Calculated properties

PET-OMAD-S+D3(BJ) (machine-learned potential) gives ZnCdMg2Se4 (Amm2) (remark: without LO-TO splitting) a top zone-centre optical mode of 306 1/cm.

PET-MAD-S 1.6 (machine-learned potential) predicts that Hf2Si (I4/mcm) (+2% uniaxial strain along [110]) (remark: without LO-TO splitting) has a top zone-centre optical mode of 325 1/cm.

DFT (PBEsol) predicts that GaCoBa2 (R3m) (remark: without LO-TO splitting) has a top zone-centre optical mode of 201 1/cm.

DFT (r2SCAN) predicts that Ti3CuRh2 (Cmmm) (on the lattice of Rh2CuAl3) (remark: without LO-TO splitting) has a top zone-centre optical mode of 323 1/cm.

DFT (PBEsol) predicts that Al2Ga3BAs6 (P3m1) (+1.6% biaxial strain in the (0001) plane, other dimensions held) (remark: without LO-TO splitting) has a top zone-centre optical mode of 609 1/cm.

r2SCAN+rVV10 predicts that SiSbTe3 (P21/m) (remark: without LO-TO splitting) has a top zone-centre optical mode of 268 1/cm.

hybrid DFT (HSE06) gives Zn2AuBa (R-3m) (on the lattice of BaPdZn2) (remark: without LO-TO splitting) a top zone-centre optical mode of 168 1/cm.

DFT (PBEsol) predicts that RhAuMg2 (P4/mmm) (remark: without LO-TO splitting) has a top zone-centre optical mode of 318 1/cm.